With r2SCAN+rVV10 on rev-vdW-DF2 geometries, we obtain for an ordered monolayer of the phosphonic acid C7H9O3P (R-PO(OH)2 → RPO3H* + H*, R = benzyl, H* on a surface anion) on adsorbate-free α-Al2O3(0001) (remark: this kind of calculation missed its lab check; at one density or more, protons moved, so the layer isn't quite the equation's product; at one density or more, the molecules pull a cation off the surface, and may etch it; at one density or more, includes a rearrangement of the surface) an optimal packing density among 2.56, 3.41 and 5.11 (lowest energy per molecule) of 2.56 molecules/nm².
With optB88-vdW on rev-vdW-DF2 geometries, we obtain for an ordered monolayer of the alkene C8H7F9 (Si-H* + R-CH=CH2 → Si-CH2CH2R*, R = 1H,1H,2H,2H-perfluorohexyl) on Si(111):H (1 H per topmost Si) (remark: this kind of calculation missed its lab check) an optimal packing density among 2.23, 2.61 and 3.13 (lowest energy per molecule) of 3.13 molecules/nm².
With BEEF-vdW on rev-vdW-DF2 geometries, we obtain for an ordered monolayer of the phosphonic acid C2H7O3P (R-PO(OH)2 → RPO3H* + ½ H2, R = ethyl) on clean Ir(111) (remark: this kind of calculation missed its lab check) an optimal packing density among 3.93, 4.49 and 5.24 (lowest energy per molecule) of 3.93 molecules/nm².